Computed values

A Sn_Pd center (next to 6 Al and 7 Pd) in Pd5Al3 [Pbam, orthorhombic] (on 1 of 20 sublattice sites) was studied in r²SCAN, where its a-axis lattice constant equals 5.429 Å, its b equals 10.63 Å, its length of lattice vector c equals 4.058 Å, its ⟨d⟩ from the doped site to its 13 NNs equals 2.869 Å and its per-atom volume change ΔV/V_0 equals 2.373 %. Within r²SCAN, MnPd14Cu [P4/mmm] is found to have a DOS within ~0.4 eV of E_F of 1.145 states/eV per atom, a spin polarization near E_F of -16.54 % and a maximum atom-resolved spin moment of 4.258 Bohr magnetons.